Computed values

gas-phase reaction HfBr4 + HF → HfFBr3 + HBr by CCSD(T)//PBE0-D3(BJ) (remark: not checked against measurements; the barrier from the reactants' complex may be much higher) -> enthalpy of activation at 298 K (one step, relative to separated reactants) 9.1 kJ/mol
gas-phase reaction TeH(NCO) → Te + HNCO by PBE0-D3(BJ) (remark: not checked against measurements; the products need a change of spin) -> ΔH‡_298K for a single step 161.2 kJ/mol, Δ‡S (one step, 298 K, 1 bar) -2 J/(mol K)